Simulation summary

According to r²SCAN, the neutral Vac_Ti defect in tetragonal Ti₂FeRh₅B₂ (P4/mbm) (supercell size: 40 atoms) (remark: doubtful: the cells may be in different spin or electronic states, so their differences needn't come from the stated change) has a DOS within ~0.4 eV of EF of 0.550 states/eV per atom, a degree of spin polarisation around EF of -5.45 % and a M_tot per cell of 20.72 μ_B.
At the rVV10 level, trigonal PtTiNb₂S₈ (P3m1) shows a DOS within ~0.4 eV of EF of 0.401 states/eV per atom.
According to r2SCAN+SOC, the Zn_Al defect (next to 12 Sc) in monoclinic Sc₅Al₃ (C2/m) (substituted fraction x = 1/12) has a DOS within ~0.4 eV of EF of 0.947 states/eV per atom.
According to r2SCAN+D3(BJ), the P_O defect (next to 2 Ti and 1 V) in orthorhombic WTi₂VO₈ (Cmmm) (substituted fraction x = 1/16) (remark: not the ground state) has a DOS within ~0.4 eV of EF of 0.297 states/eV per atom, a degree of spin polarisation around EF of 53.67 %, a M_tot per cell of 5 μ_B and a largest atomic spin magnetic moment of 2.069 μ_B.
According to GGA-PBEsol, the neutral Fe_Zr defect (14-fold site) in hexagonal Zr₆FeGa₂ (P6̄2m) (supercell size: 27 atoms) has a DOS within ~0.4 eV of EF of 1.038 states/eV per atom, a degree of spin polarisation around EF of -0.95 %, a M_tot per cell of 2.403 μ_B and a largest atomic spin magnetic moment of 2.381 μ_B.
According to GGA-PBEsol, the neutral Vac_Nb defect (site 1 of 5) in tetragonal Nb₁₄WFe (P4/mmm) (supercell size: 32 atoms) has a DOS within ~0.4 eV of EF of 1.147 states/eV per atom.
According to r²SCAN, the Au_Zr defect in AlB2-type zirconium diboride (substituted fraction x = 1/8) has a DOS within ~0.4 eV of EF of 0.157 states/eV per atom.
At the r²SCAN level, the neutral Vac_Ni defect (next to 5 Al, 3 Hf and 6 Ni) in rhombohedral HfNi₄Al₃ (R3̄m) (supercell size: 32 atoms) shows a DOS within ~0.4 eV of EF of 0.491 states/eV per atom.
At the vdW-DF-cx level, hexagonal Hf₂Ge (P6̄2m) shows a DOS within ~0.4 eV of EF of 0.539 states/eV per atom.
At the HSE06+D3(BJ) level, Mo2NbVSe8 (Pmm2) shows a DOS within ~0.4 eV of EF of 0.197 states/eV per atom, a degree of spin polarisation around EF of -26.12 %, a largest atomic spin magnetic moment of 1.137 μ_B and an alloy formation enthalpy from the Pmma parent compounds MoVSe₄ and MoNbSe₄ of -11.21 meV per atom.
At the HISS level, tetragonal LaRuRhAs₂ (I4̄m2) shows a DOS within ~0.4 eV of EF of 0.342 states/eV per atom.
At the r2SCAN+SOC level, the neutral Vac_Ca defect (8-fold site) in tetragonal Ca₃YPt₄ (I4/mmm) (supercell size: 32 atoms) shows a DOS within ~0.4 eV of EF of 0.297 states/eV per atom.
At the HISS level, BaMo3Se3 (P63/m) shows a DOS within ~0.4 eV of EF of 0.227 states/eV per atom.
According to HSE, the Ga_Ge defect in monoclinic Ni₅Al₂Ge (C2/m) (substituted fraction x = 1/4) has a DOS within ~0.4 eV of EF of 0.344 states/eV per atom.
According to vdW-DF-cx, hexagonal Ru₄Ir (P6̄m2) has a DOS within ~0.4 eV of EF of 0.841 states/eV per atom.
According to OFR2, tetragonal Nb₄N₅ (I4/m) has a DOS within ~0.4 eV of EF of 0.245 states/eV per atom.
According to LDA, HfTiIr2Co2Zn2 (P-4m2) (remark: doubtful: the average over energy may be far from the value at the Fermi level itself, and can even change the other way) has a DOS within ~0.4 eV of EF of 0.392 states/eV per atom.
According to BEEF-vdW, Y4RuIr (C2/c) has a DOS within ~0.4 eV of EF of 0.838 states/eV per atom.
At the MGGAC level, tetragonal SrPdAgSi₂ (I4̄m2) shows a DOS within ~0.4 eV of EF of 0.398 states/eV per atom.
At the HSE level, the neutral Vac_Al defect (site 3 of 3) in tetragonal Rh₄PtAl₅ (P4/mmm) (supercell size: 40 atoms) shows a DOS within ~0.4 eV of EF of 0.224 states/eV per atom.
According to HISS+SOC, orthorhombic Y₄PtCu₃ (Pmm2) has a DOS within ~0.4 eV of EF of 0.566 states/eV per atom.
According to HSE, the Cd_In defect in rhombohedral ordered PdIn₀.₇₅Al₀.₂₅ (R3) (substituted fraction x = 1/12) has a DOS within ~0.4 eV of EF of 0.289 states/eV per atom.
According to SOGGA, Cu5Au3In (Imm2) has a DOS within ~0.4 eV of EF of 0.316 states/eV per atom and an alloy formation enthalpy from the I4/mmm parent compounds Cu₈In and Au₈In of -31.37 meV per atom.
According to HSEsol, the neutral Vac_Ca defect in hexagonal Ca₃CoIn₃Sn₂ (P6̄2m) (supercell size: 27 atoms) has a DOS within ~0.4 eV of EF of 0.358 states/eV per atom.